nickel(II) pyrovanadate (Ni₂V₂O₇) (space group C2/m)
functional: r2SCAN+U
zz component of the Ni electric-field-gradient tensor in its principal axis system: 0.95 ×10²¹ V/m²
electric field gradient asymmetry η at the nickel nucleus: 0.02
magnitude of C_Q(Ni): 3.73 MHz
highest nuclear quadrupole resonance frequency of nickel: 1.86 MHz
zz component of the V electric-field-gradient tensor in its principal axis system: 6.87 ×10²¹ V/m²
electric field gradient asymmetry η at the vanadium nucleus: 0.14

Ba₆Ir₂Ag intermetallic (space group P3̄1m)
functional: r2SCAN
zz component of the Ba electric-field-gradient tensor in its principal axis system: 5.50 ×10²¹ V/m²
electric field gradient asymmetry η at the barium nucleus: 0.78
magnitude of C_Q(Ba): 31.4 MHz
highest nuclear quadrupole resonance frequency of barium: 17.2 MHz
zz component of the Ag electric-field-gradient tensor in its principal axis system: -1.77 ×10²¹ V/m²
electric field gradient asymmetry η at the silver nucleus: 0.00

yttrium cobalt boride (YCo₃B₂) (space group P6/mmm)
functional: r2SCAN
zz component of the Y electric-field-gradient tensor in its principal axis system: 15.8 ×10²¹ V/m²
electric field gradient asymmetry η at the yttrium nucleus: 0.00
zz component of the Co electric-field-gradient tensor in its principal axis system: 3.92 ×10²¹ V/m²
electric field gradient asymmetry η at the cobalt nucleus: 0.87
magnitude of C_Q(Co): 39.8 MHz
highest nuclear quadrupole resonance frequency of cobalt: 7.83 MHz

Ga2PoSe2 (space group I41md)
functional: r2SCAN+rVV10
zz component of the Ga electric-field-gradient tensor in its principal axis system: -4.51 ×10²¹ V/m²
electric field gradient asymmetry η at the gallium nucleus: 0.36
magnitude of C_Q(Ga): 18.6 MHz
highest nuclear quadrupole resonance frequency of gallium: 9.52 MHz
zz component of the Po electric-field-gradient tensor in its principal axis system: -127 ×10²¹ V/m²
electric field gradient asymmetry η at the polonium nucleus: 0.24

actinium cadmium manganese oxide (Ac₂CdMnO₆) (space group C2/m)
functional: r2SCAN+U
zz component of the Cd electric-field-gradient tensor in its principal axis system: -2.26 ×10²¹ V/m²
electric field gradient asymmetry η at the cadmium nucleus: 0.48
zz component of the Mn electric-field-gradient tensor in its principal axis system: 0.51 ×10²¹ V/m²
electric field gradient asymmetry η at the manganese nucleus: 0.60
magnitude of C_Q(Mn): 4.04 MHz
highest nuclear quadrupole resonance frequency of manganese: 1.14 MHz

Pd3GaBi2 (space group Cmc21)
functional: r2SCAN
zz component of the Ga electric-field-gradient tensor in its principal axis system: 5.12 ×10²¹ V/m²
electric field gradient asymmetry η at the gallium nucleus: 0.74
magnitude of C_Q(Ga): 21.2 MHz
highest nuclear quadrupole resonance frequency of gallium: 11.5 MHz
zz component of the Bi electric-field-gradient tensor in its principal axis system: 32.3 ×10²¹ V/m²
electric field gradient asymmetry η at the bismuth nucleus: 0.61

TlBi₂O₄Cl (space group P4/mmm)
functional: r2SCAN
zz component of the Cl electric-field-gradient tensor in its principal axis system: 0.60 ×10²¹ V/m²
electric field gradient asymmetry η at the chlorine nucleus: 0.00
magnitude of C_Q(Cl): 1.19 MHz
highest nuclear quadrupole resonance frequency of chlorine: 0.596 MHz
zz component of the O electric-field-gradient tensor in its principal axis system: -3.44 ×10²¹ V/m²
electric field gradient asymmetry η at the oxygen nucleus: 0.77

CaAgAu₂ intermetallic (space group Pmmn)
functional: r2SCAN
zz component of the Ca electric-field-gradient tensor in its principal axis system: 0.23 ×10²¹ V/m²
electric field gradient asymmetry η at the calcium nucleus: 0.40
magnitude of C_Q(Ca): 0.226 MHz
highest nuclear quadrupole resonance frequency of calcium: 0.048 MHz
zz component of the Ag electric-field-gradient tensor in its principal axis system: 2.39 ×10²¹ V/m²
electric field gradient asymmetry η at the silver nucleus: 0.36

Ag2SbS3 (space group Imm2)
functional: r2SCAN+rVV10
zz component of the Ag electric-field-gradient tensor in its principal axis system: -4.50 ×10²¹ V/m²
electric field gradient asymmetry η at the silver nucleus: 0.86
zz component of the Sb electric-field-gradient tensor in its principal axis system: 11.3 ×10²¹ V/m²
electric field gradient asymmetry η at the antimony nucleus: 0.97
magnitude of C_Q(Sb): 148 MHz
highest nuclear quadrupole resonance frequency of antimony: 39.4 MHz

potassium palladium phosphide (KPd₂P₂) (space group C2/m)
functional: r2SCAN
zz component of the K electric-field-gradient tensor in its principal axis system: 1.90 ×10²¹ V/m²
electric field gradient asymmetry η at the potassium nucleus: 0.59
magnitude of C_Q(K): 2.77 MHz
highest nuclear quadrupole resonance frequency of potassium: 1.46 MHz
zz component of the P electric-field-gradient tensor in its principal axis system: -5.30 ×10²¹ V/m²
electric field gradient asymmetry η at the phosphorus nucleus: 0.72

Mg2RhGe (space group R3m)
functional: r2SCAN
zz component of the Rh electric-field-gradient tensor in its principal axis system: 4.45 ×10²¹ V/m²
electric field gradient asymmetry η at the rhodium nucleus: 0.00
zz component of the Ge electric-field-gradient tensor in its principal axis system: 11.5 ×10²¹ V/m²
electric field gradient asymmetry η at the germanium nucleus: 0.00
magnitude of C_Q(Ge): 54.4 MHz
highest nuclear quadrupole resonance frequency of germanium: 9.06 MHz

palladium copper arsenide (Pd₃Cu₂As) (space group Cmmm)
functional: r2SCAN
zz component of the As electric-field-gradient tensor in its principal axis system: 5.27 ×10²¹ V/m²
electric field gradient asymmetry η at the arsenic nucleus: 0.08
magnitude of C_Q(As): 39.7 MHz
highest nuclear quadrupole resonance frequency of arsenic: 19.8 MHz

potassium zinc vanadium chloride (KZnVCl₆) (space group C2/c)
functional: r2SCAN+U+rVV10
zz component of the K electric-field-gradient tensor in its principal axis system: -1.09 ×10²¹ V/m²
electric field gradient asymmetry η at the potassium nucleus: 0.20
magnitude of C_Q(K): 1.59 MHz
highest nuclear quadrupole resonance frequency of potassium: 0.802 MHz
zz component of the Zn electric-field-gradient tensor in its principal axis system: 1.06 ×10²¹ V/m²
electric field gradient asymmetry η at the zinc nucleus: 0.14

Fr2PuO5 (space group P4/mmm)
functional: r2SCAN+U
zz component of the Fr electric-field-gradient tensor in its principal axis system: 25.7 ×10²¹ V/m²
electric field gradient asymmetry η at the francium nucleus: 0.55

Hf₄C₂BiAs (space group P6̄m2)
functional: r2SCAN
zz component of the As electric-field-gradient tensor in its principal axis system: -1.93 ×10²¹ V/m²
electric field gradient asymmetry η at the arsenic nucleus: 0.00
magnitude of C_Q(As): 14.5 MHz
highest nuclear quadrupole resonance frequency of arsenic: 7.26 MHz

CsLiAs (space group C2/m)
functional: r2SCAN+rVV10
zz component of the Cs electric-field-gradient tensor in its principal axis system: -5.26 ×10²¹ V/m²
electric field gradient asymmetry η at the cesium nucleus: 0.74
magnitude of C_Q(Cs): 0.436 MHz
highest nuclear quadrupole resonance frequency of cesium: 0.088 MHz
zz component of the Li electric-field-gradient tensor in its principal axis system: 0.20 ×10²¹ V/m²
electric field gradient asymmetry η at the lithium nucleus: 0.03